DFT results

hydroxylated (-111) surface of monoclinic HfO2 with 2.3 terminal and 2.3 bridging OH groups per nm², surface Hf atom (bonded to 6 O, and to O of the adsorbate; 1.5 Å below the adsorbate-free surface's top heavy atom; one of 2 alike) beside the adsorbed product of the step O-H* + Hf(OtBu)4 → O-Hf(OtBu)3* + tBuOH, coverage 0.76 × 10¹⁴ cm⁻²; r2SCAN+rVV10 (remark: the product may have lower forms); d_min(Hf–O): 2.03 angstrom; longest Hf–O bond length: 2.21 angstrom; interatomic distance of the Hf-O bond (substrate to adsorbate): 2.26 angstrom